{"compound": "tungsten molybdenum vanadium sulfide (WMo2VS8)", "space_group": "No. 156", "system": "Br_S (site 4 of 8), 1 out of 24", "method": "HSE12s", "net spin magnetization integrated over the cell [μB]": 1.99, "highest spin magnetic moment among all atomic sites [μB]": 0.763}